Simulation summary

Task: estimate the DFT-r2SCAN result for a Zn atom (bonded to 4 O; 3.43 Å from the defect) at an O vacancy holding one H (charge -1; as H on metal; the missing O was bonded to 1 Ga and 3 Zn; nearest metals Zn at 1.6 Å, Zn at 2.2 Å, Zn at 2.2 Å, Ga at 2.3 Å and Zn at 3.3 Å) in amorphous Ga-Zn oxide (Ga:Zn = 1:5) (remark: not checked against measurements; a learned potential made the glass; it may ionize in a larger cell; metals trap two of the electrons, and in HSE06 such forms are almost never as stable as charge +1; without the cell's charged background, about 0.2 eV higher per unit of positive charge; with the core hole its sign may differ).
Answer: initial-state Zn 1s binding energy relative to the average for zinc in the defect-free film -0.52 eV and initial-state ΔBE(Zn 1s) vs. the same atom without the defect -0.70 eV